Calculated properties

We ran BEEF-vdW on rev-vdW-DF2 geometries on an ordered monolayer of the phosphonic acid C11H25O3P (R-PO(OH)2 → RPO3H* + ½ H2, R = undecyl) on bare Co(0001) (4.76 molecules per nm², 1 per cell) (remark: not checked against measurements) and found that its grafting energy per molecule from the vapour onto the ungrafted surface (favourable when negative) is -1.91 eV and its φ (uncoated substrate) is 5.14 eV.
We ran PBE0-D3(BJ)//ωB97X-D3(BJ) on the gas-phase ion-pair formation e⁻ + SiCl2(NMe3) → SiCl2⁻ + NMe3⁺ + e⁻ (remark: not checked against measurements) and found that its minimum energy thermochemically required for the reaction at 0 K is 7.47 eV.
When carbon at the oxygen position neighboring carbon at the oxygen position (C_O–C_O) in cubic In2O3 (charge +2, C2 symmetry, atom: one of the defect's two C, with 1 C and 2 In as neighbours) is calculated with r2SCAN, the on-site force constant along the stiffest axis (all other atoms fixed) is 78.8 eV/Å², the on-site IFC (intermediate axis, other atoms fixed) is 8.98 eV/Å² and the on-site IFC (softest axis, other atoms fixed) is 2.08 eV/Å².
When the gas-phase reaction cyclo[C(CCH)CHCHCHCHCH] → cyclo[C(CCH)CHCHCCHCH] + H is calculated with RPBE//PBE0-D3(BJ) (remark: not checked against measurements), the heat of reaction, ΔH, at 298 K is 443.0 kJ mol⁻¹.